First-principles data

According to GGA-PBEsol, a tellurium-for-indium substitution (Te_In) in rock-salt indium nitride [Fm-3m, No. 225] (1 of 16 replaced) has a density of states within about 0.4 eV of the Fermi energy of 0.078 states/eV per atom.

At the HSE level, a neutral yttrium monovacancy (V_Y) (site 3 of 4) in Y5Ga3 [C2/m, No. 12] (simulation box of 32 atoms) shows a density of states within about 0.4 eV of the Fermi energy of 0.645 states/eV per atom.

According to r²SCAN, a neutral platinum monovacancy (V_Pt) in Ca2PtAuN [P4/mmm, No. 123] (simulation box of 30 atoms) has a density of states within about 0.4 eV of the Fermi energy of 0.441 states/eV per atom.

At the optPBE-vdW level, RuNi3InSi7 [Cmc21] (far pair) shows a density of states within about 0.4 eV of the Fermi energy of 0.292 states/eV per atom.

At the r²SCAN level, a neutral scandium monovacancy (V_Sc) (7-fold site) in Sc4IrNi2 [R-3m, No. 166] (simulation box of 28 atoms) shows a density of states within about 0.4 eV of the Fermi energy of 0.585 states/eV per atom.

At the LDA level, a neutral nickel-on-magnesium antisite defect (Ni_Mg) in MgNiSi [P4/nmm, No. 129] (simulation box of 48 atoms) shows a density of states within about 0.4 eV of the Fermi energy of 0.533 states/eV per atom.

At the GGA-PBEsol level, Rh6CrReAs8 [Cm, No. 8] shows a density of states within about 0.4 eV of the Fermi energy of 0.433 states/eV per atom, a spin polarization ratio near the Fermi energy of -2.40 %, a largest local magnetic moment (spin contribution) of 1.463 μB and an enthalpy of mixing ΔH_mix from the Pm end members Rh3ReAs4 and Rh3CrAs4 of -4.270 meV atom⁻¹.

At the GGA-PBEsol level, a neutral iridium-on-nickel antisite defect (Ir_Ni) (next to 8 Al) in IrPt2Ni3Al6 [P4mm, No. 99] (simulation box of 48 atoms) shows a density of states within about 0.4 eV of the Fermi energy of 0.379 states/eV per atom.

According to GGA-PBEsol, a gallium-for-aluminum substitution (Ga_Al) in Pt3Al [Pm-3m, No. 221] (1 of 8 replaced) has a density of states within about 0.4 eV of the Fermi energy of 0.587 states/eV per atom.

According to HSE, Y3AuZn2 [P-3m1, No. 164] has a density of states within about 0.4 eV of the Fermi energy of 0.545 states/eV per atom.

According to GGA-PBEsol, a neutral tungsten monovacancy (V_W) in NbWSi2C4 [P3m1, No. 156] (simulation box of 32 atoms) has a density of states within about 0.4 eV of the Fermi energy of 0.296 states/eV per atom.

According to r2SCAN+D3(BJ)-ATM, neutral interstitial oxygen (O_i) in TaAl2 [Pnma, No. 62] (simulation box of 24 atoms) has a density of states within about 0.4 eV of the Fermi energy of 0.356 states/eV per atom.

At the vdW-DF-cx level, NiAgS4 [P2/c, No. 13] shows a density of states within about 0.4 eV of the Fermi energy of 0.577 states/eV per atom.

At the BEEF-vdW level, an yttrium-for-niobium substitution (Y_Nb) in D022 NbPd3 (1 of 9 replaced) shows a density of states within about 0.4 eV of the Fermi energy of 0.499 states/eV per atom.

At the MS0 level, diplatinum silicide [P31m, No. 157] shows a density of states within about 0.4 eV of the Fermi energy of 0.187 states/eV per atom.

According to BLYP, a lead-for-niobium substitution (Pb_Nb) in Cr3Si-type Nb3Pt (doped with 16.7% lead) has a density of states within about 0.4 eV of the Fermi energy of 0.980 states/eV per atom.

At the r2SCAN+rVV10 level, neutral interstitial copper (Cu_i) in MnIn2SnO6 [R-3, No. 148] (simulation box of 30 atoms) (remark: not the ground state) shows a density of states within about 0.4 eV of the Fermi energy of 0.050 states/eV per atom, a spin polarization ratio near the Fermi energy of -8.38 %, a total spin moment per cell of 14.98 μB and a largest local magnetic moment (spin contribution) of 4.405 μB.

At the SG4 level, a neutral bismuth-on-gallium antisite defect (Bi_Ga) (12-fold site) in Sr5Ga5Bi [P-6m2, No. 187] (simulation box of 33 atoms) shows a density of states within about 0.4 eV of the Fermi energy of 0.407 states/eV per atom.

According to MS-PBEl, Mg3Pd12Ga [P4/mmm] has a density of states within about 0.4 eV of the Fermi energy of 0.800 states/eV per atom.

At the HSE level, a silver-for-titanium substitution (Ag_Ti) in TiMoMn4 [F-43m, No. 216] (1 of 4 replaced) shows a density of states within about 0.4 eV of the Fermi energy of 0.769 states/eV per atom.

At the SOGGA level, Zr5GaSn3 [P63/mcm] shows a density of states within about 0.4 eV of the Fermi energy of 0.643 states/eV per atom.

According to GGA-PBEsol, ThIrAl [P31m] has a density of states within about 0.4 eV of the Fermi energy of 0.626 states/eV per atom.

According to r2SCAN+SOC, Hf5ZnSb3 [P63/mcm, No. 193] has a density of states within about 0.4 eV of the Fermi energy of 0.425 states/eV per atom.

At the HISS level, PtPd14Cu [Amm2, No. 38] shows a density of states within about 0.4 eV of the Fermi energy of 1.021 states/eV per atom.